First-principles data

Q: What does HSE06+D3 give for Hf2S3Se (space group Pm) (-0.75% equibiaxial strain in (100))?
A: The longest Hf bond length in the first coordination shell is 2.653 Å and the ε⊥ (normal to the (100) plane) is 0.280 %.

Task: estimate the r²SCAN+D3(BJ) result for HfSe3 (space group P2_1/m) (-0.5% equibiaxial strain in (001)).
Answer: longest Hf bond length in the first coordination shell 2.862 Å and ε⊥ (normal to the (001) plane) 0.259 %